First-principles data

Compound; Symmetry; Theory; Result
Cu2AgIn; Fm-3m; DFT-r2SCAN; "Cu 3d orbital occupancy per atom 9.8; occupied Cu 3d band center relative to the Fermi level -3.09 eV; Ag 4d orbital occupancy per atom 9.8; occupied Ag 4d band center relative to the Fermi level -5.31 eV; In 5s orbital occupancy per atom 1.4; occupied In 5s band center relative to the Fermi level -6.35 eV"
BaInGa₂Sn; Imm2, orthorhombic; DFT-r2SCAN; "Ba 5p orbital occupancy per atom 5.9; occupied Ba 5p band center relative to the Fermi level -14.44 eV; In 5s orbital occupancy per atom 1.2; occupied In 5s band center relative to the Fermi level -5.76 eV; In 5p orbital occupancy per atom 2.1; occupied In 5p band center relative to the Fermi level -3.70 eV"
Au₇Sn₃; C2/m, monoclinic; DFT-r2SCAN; "Au 5d orbital occupancy per atom 9.7; occupied Au 5d band center relative to the Fermi level -4.57 eV; Sn 5s orbital occupancy per atom 1.7; occupied Sn 5s band center relative to the Fermi level -7.08 eV; Sn 5p orbital occupancy per atom 2.6; occupied Sn 5p band center relative to the Fermi level -3.91 eV"
Li₂PdTeO₆; R3, rhombohedral; DFT-r2SCAN; "Pd 4d orbital occupancy per atom 7.9; barycentre of the filled part of the Pd 4d band referenced to the valence band edge E_v -3.43 eV; Te 5s orbital occupancy per atom 0.7; barycentre of the filled part of the Te 5s band referenced to the valence band edge E_v -9.36 eV; Te 5p orbital occupancy per atom 1.2; barycentre of the filled part of the Te 5p band referenced to the valence band edge E_v -5.37 eV"
Mn₂CuSn₂; Pmma, orthorhombic; DFT-r2SCAN; "Mn 3d orbital occupancy per atom 5.8; occupied Mn 3d band center relative to the Fermi level -2.80 eV; Cu 3d orbital occupancy per atom 9.8; occupied Cu 3d band center relative to the Fermi level -3.04 eV; Sn 5s orbital occupancy per atom 1.5; occupied Sn 5s band center relative to the Fermi level -7.89 eV"
Na₅SnAs₃; P2₁/c, monoclinic; DFT-r2SCAN; "Sn 5s orbital occupancy per atom 1.3; barycentre of the filled part of the Sn 5s band referenced to the valence band edge E_v -7.67 eV; Sn 5p orbital occupancy per atom 2.4; As 4s orbital occupancy per atom 1.7; barycentre of the filled part of the As 4s band referenced to the valence band edge E_v -9.66 eV; As 4p orbital occupancy per atom 4.3"
YCo₂Ga₅; Immm, orthorhombic; DFT-r2SCAN; "Ga 4p orbital occupancy per atom 2.2; occupied Ga 4p band center relative to the Fermi level -3.83 eV"
Rb₂PbP₄O₁₂; I4̄, tetragonal; DFT-r2SCAN; "P 3p orbital occupancy per atom 1.2; barycentre of the filled part of the P 3p band referenced to the valence band edge E_v -5.80 eV; O 2p orbital occupancy per atom 5.0; barycentre of the filled part of the O 2p band referenced to the valence band edge E_v -3.03 eV"
Hg₃VO₂F₆; C2/m, monoclinic; r²SCAN+U+rVV10; "Hg 5d orbital occupancy per atom 9.7; barycentre of the filled part of the Hg 5d band referenced to the valence band edge E_v -5.80 eV; V 3d orbital occupancy per atom 2.7; barycentre of the filled part of the V 3d band referenced to the valence band edge E_v -4.10 eV; O 2p orbital occupancy per atom 5.1; barycentre of the filled part of the O 2p band referenced to the valence band edge E_v -3.90 eV"
CsRaSiO₃(OH); P2₁, monoclinic; DFT-r2SCAN; "Cs 5p orbital occupancy per atom 5.9; barycentre of the filled part of the Cs 5p band referenced to the valence band edge E_v -6.80 eV; H 1s orbital occupancy per atom 0.4; barycentre of the filled part of the H 1s band referenced to the valence band edge E_v -6.86 eV; Si 3p orbital occupancy per atom 1.0; barycentre of the filled part of the Si 3p band referenced to the valence band edge E_v -3.45 eV"
BaSr5Au6; Cmmm; DFT-r2SCAN; "Ba 5p orbital occupancy per atom 6.0; occupied Ba 5p band center relative to the Fermi level -14.11 eV; Au 5d orbital occupancy per atom 9.9; occupied Au 5d band center relative to the Fermi level -4.62 eV"
NbCo₂B₂; P2₁/m, monoclinic; DFT-r2SCAN; "Nb 4d orbital occupancy per atom 4.1; occupied Nb 4d band center relative to the Fermi level -3.11 eV; Co 3d orbital occupancy per atom 7.8; occupied Co 3d band center relative to the Fermi level -2.31 eV; B 2p orbital occupancy per atom 2.6; occupied B 2p band center relative to the Fermi level -4.34 eV"